Computed values

compound, space group, system, theory, remark, result
Ni2Cu2AlIn2, Amm2, -, PET-OMat-S (machine-learned potential), doubtful: the cell and its end members may not have kept one structure, Ni₂Cu₂Al₃–Ni₂Cu₂In₃ mixing energy (I4mm endmembers as reference) 44.53 meV/atom
InAg, P6/mmm, "neutral In on the Ag site, 36-atom supercell", PBEsol, -, DOS near EF (about ±0.4 eV) 0.334 states/eV per atom